Simulation summary

DFT (PBEsol) predicts that one Ru atom coadsorbed with 0.25 monolayer of S on Cu(111) (remark: the same calculation in r2SCAN+rVV10 missed its lab check on metal adatoms; functionals disagree on its spin; the added element's arrangement is assumed) has an adsorption energy relative to the free atom (negative = bound) of -6.214 eV.